Calculations on the surface step AlH<sub>2</sub>(acac)* → AlH<sub>2</sub>* + acac* on the Mo(110) surface (acac: acetylacetonate) with r²SCAN+rVV10//rev-vdW-DF2 (remark: the same calculation in rev-vdW-DF2 missed its lab check; DFT didn't follow the whole path) yield a forward barrier E<sub>a</sub>,fwd, referenced to the adsorbed reactant of 0.38 eV and an E<sub>a</sub>,app (from the gas-phase reactant) of -3.55 eV.

With optB88-vdW//rev-vdW-DF2, we obtain for the reaction C6H6* → cyclo[CCHCHCHCHCH]* + H* on Mo/N-terminated β-Mo2N(001) (remark: the same calculation in rev-vdW-DF2 missed its lab check) a forward barrier E<sub>a</sub>,fwd, referenced to the adsorbed reactant of 1.22 eV and an E<sub>a</sub>,app (from the gas-phase reactant) of -1.27 eV.

Calculations on the reaction Al(C<sub>2</sub>H<sub>5</sub>)<sub>2</sub>F* → Al(C<sub>2</sub>H<sub>5</sub>)F* + C<sub>2</sub>H<sub>5</sub>* on Al-terminated γ-TiAl(110) with r²SCAN+rVV10//rev-vdW-DF2 (remark: the same calculation in rev-vdW-DF2 missed its lab check; the slab's lower magnetic state isn't used) yield a forward barrier E<sub>a</sub>,fwd, referenced to the adsorbed reactant of 0.09 eV and an E<sub>a</sub>,app (from the gas-phase reactant) of -1.77 eV.

Calculations on the surface reaction Ti(NH<sub>2</sub>)I<sub>2</sub>_ads → Ti(NH<sub>2</sub>)I_ads + I_ads on TiN(100), N/Ti termination with optB88-vdW//rev-vdW-DF2 (remark: the same calculation in rev-vdW-DF2 missed its lab check; the top lies below the separated reactants or products) yield a forward barrier E<sub>a</sub>,fwd, referenced to the adsorbed reactant of 0.52 eV.

With r²SCAN+rVV10//rev-vdW-DF2, we obtain for the surface reaction SiH<sub>2</sub>Cl<sub>2</sub>_ads → SiH<sub>2</sub>Cl_ads + Cl_ads on Ti<sub>5</sub>Si<sub>3</sub>(0001), Si/Ti termination (remark: the same calculation in rev-vdW-DF2 missed its lab check; run without spin, with rev-vdW-DF2's change with spin added; the program warned about an electronic state; the barrier may be too low, as DFT didn't follow the whole path; it probably has a faster way to split) a forward barrier E<sub>a</sub>,fwd, referenced to the adsorbed reactant of 0.09 eV and an E<sub>a</sub>,app (from the gas-phase reactant) of -2.74 eV.

With rev-vdW-DF2, we obtain for OH* → H* + O* on O-precovered Rh(111) (11.9 O atoms/nm²) (lateral cell area: 1.01 nm²) (remark: this method missed its lab check on clean surfaces' barriers) a forward barrier E<sub>a</sub>,fwd, referenced to the adsorbed reactant of 1.49 eV, an E<sub>a</sub> of the reverse step, with the products adsorbed apart as the reference of 0.88 eV and an E<sub>TS</sub>(covered) − E<sub>TS</sub>(clean), both relative to the gas phase of 1.31 eV.

Calculations on the surface reaction CoI<sub>2</sub>_ads → CoI_ads + I_ads on CoAl(110), Al/Co termination with rev-vdW-DF2 (remark: this method missed its lab check) yield a forward barrier E<sub>a</sub>,fwd, referenced to the adsorbed reactant of 0.41 eV.

With RPBE//rev-vdW-DF2, we obtain for the reaction SiCl2CH3* → SiClCH3* + Cl* on Cu(111) a forward barrier E<sub>a</sub>,fwd, referenced to the adsorbed reactant of 0.37 eV.

Calculations on the reaction Al(C2H5)(EtCp)* → Al(C2H5)* + (EtCp)* on Al-terminated RuAl(100) with rev-vdW-DF2 (remark: this method missed its lab check) yield a forward barrier E<sub>a</sub>,fwd, referenced to the adsorbed reactant of 0.61 eV.

Calculations on the reaction CH2C* → CHC* + H* on Co/Si-terminated CoSi2(110) with optB88-vdW//rev-vdW-DF2 (remark: the same calculation in rev-vdW-DF2 missed its lab check) yield a forward barrier E<sub>a</sub>,fwd, referenced to the adsorbed reactant of 1.36 eV.

Calculations on the reaction Ta(HBr)(NH2)Br* → Ta(NH2)Br* + HBr* on N-terminated ε-TaN(10-11) with r²SCAN+rVV10//rev-vdW-DF2 (remark: the same calculation in rev-vdW-DF2 missed its lab check) yield a forward barrier E<sub>a</sub>,fwd, referenced to the adsorbed reactant of 0.10 eV.

With r²SCAN+rVV10//rev-vdW-DF2, we obtain for the SiCl<sub>4</sub>* → SiCl<sub>3</sub>* + Cl* step on the Si-terminated PtSi(011) slab (axes b < a < c) (remark: the same calculation in rev-vdW-DF2 missed its lab check) a forward barrier E<sub>a</sub>,fwd, referenced to the adsorbed reactant of 0.56 eV and an E<sub>a</sub>,app (from the gas-phase reactant) of 0.12 eV.